Calculated properties

compound & space group & theory & volume per atom [Å3/atom] \\
\hline
Sr2ZrTiO6 & I4/m & rigid-ion Morse (force field) & 13 \\
ordered TiSn0.5Si0.5O4 & I-4m2 & PBE & 11 \\
Mo4Ti3 & C2/m & PET-OMat-S (machine-learned potential) & 16 \\
Fe2Ni & Cmme & PET-OMat-S (machine-learned potential) & 11 \\